DFT results

AlGaSe₃TeZn in P1, triclinic by r2SCAN0 -> calculated smallest direct gap 3.496 eV
ordered MgSe₀.₅Te₀.₅ in P3m1, trigonal, -1% biaxial strain in the (0001) plane by DFT (PBEsol) -> calculated smallest direct gap 1.663 eV
Mg₄CdZnO₆ (magnesium cadmium zinc oxide) in P2/m, monoclinic by optB88-vdW -> calculated smallest direct gap 2.741 eV
Cd7S2Se2Te3 in R3m by SG4 (remark: doubtful: the gap is so narrow that the bands may be crossed or inverted) -> calculated smallest direct gap 0.021 eV